First-principles data

With r²SCAN+rVV10 with HSE06 band edges, we obtain for the Pt(Bi) defect in α-bismuth telluride (remark: this method missed its lab check) a highest stable charge q of 1 e and a minimum stable charge state of -1 e. With r²SCAN+rVV10 with HSE06 band edges, we obtain for the Fe(i) defect in cubic ordered AlSb0.75As0.25 (P-43m, #215) (chemically ordered alloy) (remark: a lower state may be missing) a highest stable charge q of 1 e and a minimum stable charge state of 0.00 e. Calculations on the Sr(Si) defect in sinoite (disilicon dinitride oxide) with DD-RSH-CAM (remark: a charge may not be stable; a further charge may be stable) yield a highest stable charge q of 4 e. With r²SCAN+rVV10 with HSE06 band edges, we obtain for the Fe(i) defect in tetragonal ordered Mg0.5Zn0.5Se (P-4m2, #115) (chemically ordered alloy) (remark: a lower state may be missing; a charge may not be stable) a highest stable charge q of 3 e. With HSE06, we obtain for interstitial Cu in InAl3P4 (P-43m) (an ordered alloy) (remark: a lower state may be missing; this method missed its lab check) a highest stable charge q of 1 e and a minimum stable charge state of 0.00 e. With r²SCAN+rVV10 with HSE06 band edges, we obtain for Rh on Al's site in GaAlSb2 (P-4m2) (an ordered alloy) (remark: a lower state may be missing) a highest stable charge q of 1 e. Calculations on the B(Sc) defect in monoclinic ordered Sc0.125Al0.875N (Cm, #8) (chemically ordered alloy) with r²SCAN with HSE06 band edges yield a highest stable charge q of 1 e and a minimum stable charge state of 0.00 e. Calculations on the Ba(B) defect in cubic boron arsenide (F-43m, #216) with DD-RSH-CAM (remark: this method missed its lab check) yield a highest stable charge q of 1 e and a minimum stable charge state of -1 e. With HSE06, we obtain for a vanadium substitutional on As in α-arsenic telluride (4i lattice site, nearest-neighbour shell of 6 Te atoms, mean separation 2.87 Å) (remark: this method missed its lab check) a highest stable charge q of 0.00 e and a minimum stable charge state of -1 e. Calculations on Cu on Hf's site in HfZrO4 (Cmmm) with r²SCAN with HSE06 band edges (remark: a further charge may be stable; this method missed its lab check) yield a highest stable charge q of 0.00 e and a minimum stable charge state of -3 e. Calculations on the P(i) defect in orthorhombic Si2CN4 (silicon carbodiimide nitride) (Aea2, #41) with HSE06 (remark: a lower state may be missing; a further charge may be stable; this method missed its lab check) yield a highest stable charge q of 3 e. With HSE06, we obtain for the nickel adatom defect on an unsupported 2H-MoS2 monolayer with 2% in-plane biaxial tensile strain a highest accessible stable charge state q of 1 e and a lowest stable charge state of 0.00 e.